Q: What does r2SCAN on r2SCAN+rVV10 geometries give for a surface S atom (bonded to 2 H and Zn; donating an H bond to Br, donating an H bond to S; level with the adsorbate-free surface's top heavy atom) beside reacted HBr (split into Br (on Zn) and H (on S)) on zinc-blende ZnS(110) with as many H₂S as top-layer Zn, one in three dissociated to SH and H (adsorbed at a surface density of 0.82 × 10¹⁴ per cm²) (remark: the surface is metastable, as it has a lower form; other products may be lower)?
A: The ground-state Bader charge of S is -0.23 e and the Q_Bader of S (final state, incl. core-hole charge) is -0.22 e.